{"formula": "wurtzite GaN with Sr on 4.17% of the cation sites and Hf on 4.17% of the cation sites", "case": "stress-free, one quasi-random Ga44Sr2Hf2N48 cell, single domain", "xc": "LDA", "remark": "not checked against measurements", "elastic stiffness coefficient c11 (Voigt notation) [GPa]": 324, "elastic stiffness coefficient c12 (Voigt notation) [GPa]": 137, "elastic stiffness coefficient c13 (Voigt notation) [GPa]": 109, "elastic stiffness coefficient c33 (Voigt notation) [GPa]": 342, "elastic stiffness coefficient c44 (Voigt notation) [GPa]": 84}
{"formula": "a-HfO₂ with an OH site density of 6.7 sites/nm²", "case": "reaction O-H* + Hf(NMe2)4 → O-Hf(NMe2)3* + HNMe2 (Hf(NMe2)4 = tetrakis(dimethylamido)hafnium) at a full inhibitor layer of 1,3-dimethylimidazol-2-ylidene (bound by IMe + H* → C5H9N2*; 0.8 per nm²), A = 1.19 nm² per cell", "xc": "HSE06-D3(BJ)//r2SCAN+rVV10", "remark": "not checked against measurements; one patch of a glass that a learned potential made", "ETS − E(separated reactants) [eV]": -1.98, "ΔE‡ shift of the TS level by the inhibitor (inhibited − uninhibited, best site on each) [eV]": 0.07, "energy of the adsorbed products relative to the separated reactants [eV]": -3.37, "energy of the separated products relative to the separated reactants [eV]": -2.32}
{"formula": "gaseous NiHF", "case": "name: fluorohydridonickel", "xc": "CCSD(T)//ωB97X-D3(BJ)", "remark": "not checked against measurements; not a one-electron transition, so may not be a spectrum's first strong band", "VIE [eV]": 11.73}
{"formula": "amorphous oxide with a metal composition of In:Ga:Zn = 2:2:1", "case": "In atom (with a share of the trapped electrons; neighbours O at 2.10, 2.33, 2.44 and 2.46 Å; nearest metal Zn at 2.66 Å; 3.22 Å from the defect) at interstitial H (charge -1; as a hydroxyl; nearest metals In at 2.5 Å, Zn at 2.5 Å, In at 2.9 Å, Zn at 3.0 Å and In at 3.2 Å)", "xc": "r2SCAN ΔSCF", "remark": "not checked against measurements; a learned potential made the glass; metals trap two of the electrons, and in HSE06 such forms are almost never as stable as charge +1; includes a lasting rearrangement of the glass; without the cell's charged background, about 0.2 eV higher per unit of positive charge", "EB(In 3d) − ⟨EB(In 3d, defect-free film)⟩ [eV]": -0.46}
{"formula": "pristine Ir(111)", "case": "Ti atom (bonded to 4 Cl, and to 2 Ir of the surface) of intact adsorbed TiCl4, coverage 0.98 × 10¹⁴ cm⁻²", "xc": "PBEsol ΔSCF on r2SCAN+rVV10 geometries", "remark": "its lab check passed, but had no case like this; its calibration, in a metal, may not carry over; less sure for a transition metal in a compound", "Ti 2p3/2 core-level binding energy relative to EF (calibrated against one experimental peak) [eV]": 455.14}
{"formula": "H-covered Si(001)-2×1, with one Ge atom just under the site", "case": "reaction H* + H* → H2(g) (recombinative desorption) at the two atoms of one dimer (Si-H and Si-H), 2.36 nm² cell", "xc": "rev-vdW-DF2//r2SCAN+rVV10", "remark": "not checked against measurements", "ΔE to the non-interacting products (reaction energy) [eV]": 1.94, "pre-desorption reaction energy (to adsorbed products) [eV]": 1.89, "energy required to desorb the gaseous product [eV]": 0.06}
{"formula": "Cl substituting for Co at the coincidence interface of Si-terminated CoSi2(111) with Ru(0001)", "case": "one solute atom per 0.86 nm², with Ru strained 2% and 2% to fit a 7:13 surface-cell match at 5.2° rotation", "xc": "PBEsol", "remark": "not checked against measurements; an idealized interface, with no sites tried inside the Ru", "E_seg at the most stable segregation site, relative to a substitutional site in bulk CoSi₂ (negative if bound) [eV]": -0.92}
{"formula": "bare amorphous InGaZnO4", "case": "N atom (bonded to 2 C and Ta; one of 3 alike) of intact adsorbed Ta(NMe2)5, coverage 0.86 per nm²", "xc": "HSE06 ΔSCF on r2SCAN+rVV10 geometries", "remark": "its lab check passed, but had no case like this; one small patch, and a learned potential made the glass; partly dissociated, with a bond stretched by over 18%; at best metastable, as a reacted form is lower; a bond of the surface opens", "nitrogen 1s ionisation energy referred to the adsorbate-free surface's vacuum level after calibration against a single measured line [eV]": 403.54}
{"formula": "gas-phase reaction AlH(CH3)F → Al(CH3) + HF", "xc": "ωB97M(2)//PBE0-D3(BJ)", "remark": "the same calculation in ωB97M-V missed its lab check on main-group barriers", "enthalpy barrier at 298 K for one step [kJ/mol]": 331.0}
{"formula": "diamond cubic Si", "case": "C–O defect pair (Cᵢ–Oᵢ), energetically preferred configuration in each charge state", "xc": "HSE06", "V_rel (q = 0) [Å^3]": 15.4, "(dE_f/dε_∥)_min over orientations, (001) biaxial strain, tension positive, q = 0 [meV/%]": -216, "largest (most positive or least negative) strain derivative of the formation energy among defect orientations, (001) biaxial tension, q = 0 [meV/%]": 78, "strain derivative of the defect formation energy for uniaxial stress along [110] (tensile strain positive), charge state 0, minimum over defect orientations [meV/%]": -161, "strain sensitivity of the defect formation energy under [110] uniaxial tensile stress, signed maximum over orientations (q = 0) [meV/%]": 62}
{"formula": "gas-phase ion-pair formation e⁻ + AlH(OtBu) → Al(OtBu)⁺ + H⁻ + e⁻", "xc": "ωB97M-V//ωB97X-D3(BJ)", "remark": "not checked against measurements", "thermochemical threshold at 0 K [eV]": 9.12}
{"formula": "gaseous MgBr(OH)", "case": "name: bromo(hydroxo)magnesium", "xc": "B2GP-PLYP-D3(BJ)//ωB97X-D3(BJ)", "remark": "not checked against measurements", "VIE [eV]": 10.69, "adiabatic ionization energy (AIE) [eV]": 10.44, "VEA [eV]": 0.23, "electron affinity (adiabatic) [eV]": 0.71, "vertical detachment energy (VDE) of the anion [eV]": 1.59}
{"formula": "In-Zn-O in the amorphous phase (In:Zn at. ratio 1:1)", "case": "Zn atom (bonded to 3 O; to 4 O without the defect; 1.70 Å from the defect) at an O vacancy (charge 0; the missing O was bonded to 1 In and 3 Zn; nearest metals In at 1.5 Å, Zn at 1.7 Å, Zn at 2.4 Å, Zn at 2.4 Å and In at 3.4 Å)", "xc": "r2SCAN", "remark": "such values missed their lab check; a learned potential made the glass", "⁶⁷Zn NMR quadrupolar coupling parameter C_Q [MHz]": 13.7, "quadrupole asymmetry parameter η": 0.18}
{"formula": "reaction Ti(N(CH3)2)4(g) + 3 Al(C2H5)3(g) → Al3Ti(s) + 4 CH3NCH2(g) + 9 C2H4(g) + 13/2 H2(g)", "xc": "r2SCAN+rVV10//rev-vdW-DF2", "remark": "this method missed its lab check, putting depositions too far uphill", "electronic energy of reaction [eV]": 14.42, "reaction free energy at 200 °C with each gas at 1 bar [eV]": 2.81, "reaction free energy at 300 °C with each gas at 1 bar [eV]": 0.79, "reaction free energy at 400 °C with each gas at 1 bar [eV]": -1.23}
{"formula": "(100)-oriented TiO₂/GeO₂ superlattice in the rutile structure", "case": "2 and 1 cation planes in turn, stress-free, space group Pnnm, the ideal rutile cell's axes, single domain at 0 K and fixed strain", "xc": "LDA", "remark": "the same calculation in r2SCAN+rVV10 missed its lab check; undoped rutile TiO2 comes out much too soft", "mean static relative permittivity": 65.3, "static k value (out of plane)": 35.1, "static εr (E ∥ a)": 35.1, "b-axis static dielectric constant": 36.4, "static εr along c": 124}
{"formula": "gas-phase dissociative ionization e⁻ + TiCl3(NEt2) → TiCl3 + NEt2⁺ (rearranged) + 2 e⁻", "xc": "r2SCAN-D4//ωB97X-D3(BJ)", "remark": "not checked against measurements", "thermochemical threshold at 0 K [eV]": 8.44}
{"formula": "GaN with 41.7% cation-site Sc doping in the layered-hexagonal (h-BN-type) phase, layers held planar", "case": "fully relaxed, single Ga₂₈Sc₂₀N₄₈ SQS", "xc": "r2SCAN+rVV10", "unit-cell parameter a [Å]": 3.488, "c-axis length [Å]": 4.515}
{"formula": "SiClN(CH₃)₂(a) → N(CH₃)₂(a) + SiCl(a), CoSi(100), Co/Si termination", "xc": "rev-vdW-DF2", "remark": "this method missed its lab check", "transition-state energy relative to the adsorbed reactant [eV]": 0.92}
{"formula": "the gas-phase dissociative electron attachment e⁻ + SiH(OMe) → SiH + OCH3⁻", "xc": "ωB97M-V//ωB97X-D3(BJ)", "remark": "not checked against measurements", "thermochemical threshold at 0 K [eV]": 3.20}
{"formula": "ScGe", "sg": "Cmcm", "case": "r2SCAN structure, axes c < a < b", "xc": "PBEsol + Boltzmann transport with a constant mean free path", "remark": "the same calculation in r2SCAN missed its lab check; so anisotropic that a polycrystal's value can lie far from the mean", "low-field ordinary Hall constant at 295 K for a field applied along the a direction (positive if hole-like) [×10⁻¹⁰ m³/C]": -0.651, "weak-field ordinary Hall coefficient at 295 K with the magnetic field along the b axis [×10⁻¹⁰ m³/C]": 1.63, "ordinary Hall coefficient R0 in the low-field limit (T = 295 K, H ∥ c, negative for electrons) [×10⁻¹⁰ m³/C]": 7.72, "low-field ordinary Hall constant at 295 K, averaged over field directions (positive if hole-like) [×10⁻¹⁰ m³/C]": 2.90}
{"formula": "gas-phase dissociative electron attachment e⁻ + GaMe(OAc) → GaMe + OAc⁻", "xc": "B2GP-PLYP-D3(BJ)//ωB97X-D3(BJ)", "remark": "not checked against measurements", "thermochemical threshold at 0 K [eV]": -0.04}
{"formula": "atomic N adsorbed on bare rutile TiO₂(110)", "case": "coverage 0.87 per nm², reacted: NO (with O from the surface, on Ti)", "xc": "r2SCAN+rVV10", "remark": "not checked against measurements; depends on the slab's thickness; other products may be lower", "reactive adsorption energy from the gas (negative if exothermic) [eV]": -1.34}
{"formula": "dissociation step Si₃H₈(ad) → SiH₃SiH₂(ad) + SiH₃(ad) on Ni/Si-terminated NiSi(111) precovered with 2.6 × 10¹⁴ Si atoms/cm²", "case": "in-plane cell area 1.16 nm²", "xc": "harmonic transition-state theory on RPBE//rev-vdW-DF2", "remark": "DFT didn't follow the whole path; the reactant is unbound in this method, so this means little", "200 °C forward rate constant, log10(k/s⁻¹)": -0.5, "300 °C forward rate constant, log10(k/s⁻¹)": 1.5, "400 °C forward rate constant, log10(k/s⁻¹)": 2.8}
{"formula": "body-centred cubic Mo(110) / B / body-centred cubic Mo(110) stack with B at 7.1 × 10¹⁴ cm⁻²", "case": "stack given from the bottom upwards, close-packed rows aligned", "xc": "PBEsol", "remark": "the same calculation in r2SCAN missed its lab check; an idealized interface", "work of separation at the weakest cut [J m-2]": 5.78}